{"formula": "a-InGaZnO4 obtained at a quenching rate of 270 K ps⁻¹", "case": "O atom (bonded to 1 In and 3 Zn; 3.28 Å from the defect) at an O vacancy holding two H (charge +2; as one H on metal and a hydroxyl; the missing O was bonded to 2 In and 1 Ga; nearest metals Ga at 1.8 Å, In at 2.4 Å, Zn at 2.9 Å, In at 3.0 Å and In at 3.7 Å)", "xc": "DFT-r2SCAN", "remark": "such values missed their lab check; a learned potential made the glass", "¹⁷O NMR quadrupolar coupling parameter C_Q [MHz]": -2.99, "asymmetry parameter η of the electric field gradient tensor": 0.33}
{"formula": "amorphous In-Ga-Zn oxide (In:Ga:Zn = 3:2:1)", "case": "O atom (bonded to 3 In and 1 Ga; 2.70 Å from the defect) at interstitial H (charge -1; as a hydroxyl; nearest metals Ga at 2.4 Å, Zn at 2.6 Å, In at 2.7 Å, Ga at 2.8 Å and In at 2.9 Å)", "xc": "HSE06 on r²SCAN geometries", "remark": "such values missed their lab check; a learned potential made the glass; it may ionize in a larger cell; metals trap two of the electrons, and in HSE06 such forms are almost never as stable as charge +1", "¹⁷O NMR quadrupolar coupling parameter C_Q [MHz]": -1.48}
{"formula": "a-InGaZnO (In:Ga:Zn = 5:1:6)", "case": "O atom (bonded to 1 In and 2 Zn; 3.20 Å from the defect) at an O vacancy holding one H (charge -1; as H on metal; the missing O was bonded to 2 In and 2 Zn; nearest metals Zn at 1.8 Å, In at 2.0 Å, Zn at 2.3 Å, In at 2.7 Å and In at 3.7 Å)", "xc": "HSE06 on r²SCAN geometries", "remark": "such values missed their lab check; a learned potential made the glass; it may ionize in a larger cell; metals trap two of the electrons, and in HSE06 such forms are almost never as stable as charge +1", "¹⁷O NMR quadrupolar coupling parameter C_Q [MHz]": -4.34}
{"formula": "a-GaZnO (Ga:Zn = 5:1)", "case": "O atom (bonded to 3 Ga and 1 Zn; 3.50 Å from the defect) at interstitial H (charge +1; as a hydroxyl; nearest metals Zn at 2.4 Å, Ga at 2.6 Å, Ga at 2.6 Å, Zn at 2.8 Å and Zn at 2.8 Å)", "xc": "DFT-r2SCAN", "remark": "such values missed their lab check; a learned potential made the glass", "¹⁷O NMR quadrupolar coupling parameter C_Q [MHz]": 2.37, "asymmetry parameter η of the electric field gradient tensor": 0.42}
{"formula": "amorphous Ga2O3", "case": "O atom (bonded to 3 Ga; 3.32 Å from the defect) at an O vacancy (charge +2; the missing O was bonded to 3 Ga; nearest metals Ga at 1.9 Å, Ga at 2.1 Å, Ga at 2.3 Å, Ga at 3.0 Å and Ga at 3.1 Å)", "xc": "LAK on r²SCAN geometries", "remark": "such values missed their lab check; a learned potential made the glass; includes a lasting rearrangement of the glass", "¹⁷O NMR quadrupolar coupling parameter C_Q [MHz]": 4.38}
{"formula": "a-InGaZnO (In:Ga:Zn = 1:1:2)", "case": "O atom (bonded to 1 Ga and 2 Zn; 3.51 Å from the defect) at interstitial H (charge -1; as a hydroxyl; nearest metals Zn at 2.5 Å, Zn at 2.5 Å, Zn at 2.6 Å, Ga at 2.7 Å and In at 2.8 Å)", "xc": "LAK on r²SCAN geometries", "remark": "such values missed their lab check; a learned potential made the glass; metals trap two of the electrons, and in HSE06 such forms are almost never as stable as charge +1; includes a lasting rearrangement of the glass", "¹⁷O NMR quadrupolar coupling parameter C_Q [MHz]": 4.22}
{"formula": "a-InGaZnO (In:Ga:Zn = 1:1:4)", "case": "O atom (bonded to 1 In and 3 Zn at 1.91 to 2.17 Å), defect-free quenched configuration #2", "xc": "r²SCAN with semicore states", "remark": "such values missed their lab check; a learned potential made the glass", "¹⁷O NMR quadrupolar coupling parameter C_Q [MHz]": -1.33}
{"formula": "a-GaZnO (Ga:Zn = 1:5)", "case": "O atom (bonded to 1 Ga and 3 Zn; 3.22 Å from the defect) at an O vacancy (charge 0; the missing O was bonded to 4 Zn; nearest metals Zn at 1.5 Å, Zn at 1.7 Å, Zn at 2.0 Å, Zn at 2.1 Å and Zn at 2.8 Å)", "xc": "HSE06 on r²SCAN geometries", "remark": "such values missed their lab check; a learned potential made the glass", "¹⁷O NMR quadrupolar coupling parameter C_Q [MHz]": -1.76}
{"formula": "a-InGaO (In:Ga = 1:1)", "case": "O atom (bonded to 1 In and 2 Ga at 1.86 to 2.23 Å), defect-free quenched configuration #4", "xc": "HSE06 on r²SCAN geometries", "remark": "such values missed their lab check; a learned potential made the glass", "¹⁷O NMR quadrupolar coupling parameter C_Q [MHz]": 5.91}
{"formula": "a-InGaO (In:Ga = 3:1)", "case": "O atom (bonded to 4 In at 2.13 to 2.27 Å), defect-free quenched configuration #4", "xc": "HSE06 on r²SCAN geometries", "remark": "such values missed their lab check; a learned potential made the glass", "¹⁷O NMR quadrupolar coupling parameter C_Q [MHz]": -0.93}
{"formula": "amorphous In-Ga-Zn oxide (In:Ga:Zn = 4:2:3)", "case": "O atom (bonded to 4 In at 2.15 to 2.30 Å), defect-free, quenched sample 6", "xc": "HSE06 on r²SCAN geometries", "remark": "such values missed their lab check; a learned potential made the glass", "¹⁷O NMR quadrupolar coupling parameter C_Q [MHz]": 2.48}
{"formula": "a-InGaZnO (In:Ga:Zn = 3:1:2)", "case": "O atom (bonded to 1 In, 1 Ga and 2 Zn; 2.90 Å from the defect) at an O vacancy holding one H (charge +1; as H on metal; the missing O was bonded to 2 In and 1 Ga; nearest metals Ga at 1.8 Å, In at 2.2 Å, In at 2.4 Å, Ga at 3.4 Å and Zn at 3.5 Å)", "xc": "DFT-r2SCAN", "remark": "such values missed their lab check; a learned potential made the glass", "¹⁷O NMR quadrupolar coupling parameter C_Q [MHz]": -2.78, "asymmetry parameter η of the electric field gradient tensor": 0.67}
{"formula": "a-InGaZnO (In:Ga:Zn = 1:4:1)", "case": "O atom (bonded to 4 Ga at 1.95 to 2.12 Å), defect-free quenched configuration #2", "xc": "LAK on r²SCAN geometries", "remark": "such values missed their lab check; a learned potential made the glass", "¹⁷O NMR quadrupolar coupling parameter C_Q [MHz]": 3.00}
{"formula": "a-InGaZnO (In:Ga:Zn = 2:2:1)", "case": "O atom (bonded to 2 In and 1 Ga at 1.82 to 2.13 Å), defect-free quenched configuration #1", "xc": "DFT-r2SCAN", "remark": "such values missed their lab check; a learned potential made the glass", "¹⁷O NMR quadrupolar coupling parameter C_Q [MHz]": 5.05, "asymmetry parameter η of the electric field gradient tensor": 0.42}
{"formula": "amorphous In-Ga-Zn oxide (In:Ga:Zn = 1:3:2)", "case": "O atom (bonded to 2 Ga and 2 Zn at 1.84 to 2.16 Å), defect-free, quenched sample 4", "xc": "DFT-r2SCAN", "remark": "such values missed their lab check; a learned potential made the glass; the sign means little, as η is near 1", "¹⁷O NMR quadrupolar coupling parameter C_Q [MHz]": -2.87, "asymmetry parameter η of the electric field gradient tensor": 0.97}
{"formula": "amorphous In-Ga-Zn oxide (In:Ga:Zn = 2:1:1)", "case": "O atom (bonded to 1 Ga and 3 Zn; 2.82 Å from the defect) at interstitial H (charge -1; as H on metal; nearest metals Ga at 1.7 Å, Ga at 1.7 Å, Ga at 2.8 Å, Ga at 3.1 Å and Zn at 3.3 Å)", "xc": "DFT-r2SCAN", "remark": "such values missed their lab check; a learned potential made the glass; usually not the lowest form at this charge; the sign means little, as η is near 1", "¹⁷O NMR quadrupolar coupling parameter C_Q [MHz]": 2.25, "asymmetry parameter η of the electric field gradient tensor": 0.94}
{"formula": "amorphous In2O3", "case": "O atom (bonded to 4 In; 3.60 Å from the defect) at interstitial H (charge +1; as a hydroxyl; nearest metals In at 2.5 Å, In at 2.5 Å, In at 2.7 Å, In at 2.8 Å and In at 2.9 Å)", "xc": "DFT-r2SCAN", "remark": "such values missed their lab check; a learned potential made the glass", "¹⁷O NMR quadrupolar coupling parameter C_Q [MHz]": 2.01, "asymmetry parameter η of the electric field gradient tensor": 0.35}
{"formula": "a-InGaZnO (In:Ga:Zn = 2:1:2)", "case": "O atom (bonded to 1 In and 3 Zn; 2.99 Å from the defect) at an O vacancy (charge +2; the missing O was bonded to 1 Ga and 3 Zn; nearest metals Ga at 2.1 Å, Zn at 2.2 Å, Zn at 2.3 Å, Zn at 2.7 Å and Zn at 3.2 Å)", "xc": "HSE06 on r²SCAN geometries", "remark": "such values missed their lab check; a learned potential made the glass; includes a lasting rearrangement of the glass", "¹⁷O NMR quadrupolar coupling parameter C_Q [MHz]": -1.34}
{"formula": "a-InZnO (In:Zn = 1:5)", "case": "O atom (bonded to 4 Zn at 1.93 to 2.18 Å), defect-free quenched configuration #2", "xc": "DFT-r2SCAN", "remark": "such values missed their lab check; a learned potential made the glass", "¹⁷O NMR quadrupolar coupling parameter C_Q [MHz]": 3.44, "asymmetry parameter η of the electric field gradient tensor": 0.31}
{"formula": "amorphous In-Ga-Zn oxide (In:Ga:Zn = 1:3:6)", "case": "O atom (bonded to 1 Ga and 2 Zn; 2.89 Å from the defect) at an O vacancy holding one H (charge -1; as H on metal; the missing O was bonded to 1 In and 2 Zn; nearest metals Zn at 1.8 Å, In at 2.1 Å, Zn at 2.8 Å, Zn at 2.8 Å and Zn at 3.0 Å)", "xc": "HSE06 on r²SCAN geometries", "remark": "such values missed their lab check; a learned potential made the glass; it may ionize in a larger cell; metals trap two of the electrons, and in HSE06 such forms are almost never as stable as charge +1", "¹⁷O NMR quadrupolar coupling parameter C_Q [MHz]": 2.31}
{"formula": "a-InZnO (In:Zn = 1:1)", "case": "O atom (bonded to 4 In; 2.93 Å from the defect) at interstitial H (charge -1; as a hydroxyl; nearest metals In at 2.6 Å, In at 2.7 Å, In at 2.7 Å, Zn at 2.9 Å and Zn at 3.1 Å)", "xc": "DFT-r2SCAN", "remark": "such values missed their lab check; a learned potential made the glass; metals trap two of the electrons, and in HSE06 such forms are almost never as stable as charge +1; includes a lasting rearrangement of the glass", "¹⁷O NMR quadrupolar coupling parameter C_Q [MHz]": -0.75, "asymmetry parameter η of the electric field gradient tensor": 0.69}